| formula | space group | method | result |
|---|---|---|---|
| Th3Rh3Al2Ga intermetallic | Amm2 | PET-MAD-S 1.6 (machine-learned potential) | shear modulus (Hill average) 39.25 GPa; Young's modulus (Hill average) 105.3 GPa; highest zone-centre vibration of the computed cell 301.4 cm⁻¹; energy of mixing from ThRhAl and ThRhGa in the P-62m structure -2.819 meV/atom; Poisson's ratio (Hill average) 0.341; longitudinal speed of sound in a polycrystal 4.006 km/s |
| yttrium scandium indium nitride (Y2Sc2In3N7) | Imm2 | PET-OMat-S (machine-learned potential) | shear modulus (Hill average) 94.21 GPa; Young's modulus (Hill average) 236.6 GPa; Poisson's ratio (Hill average) 0.255 |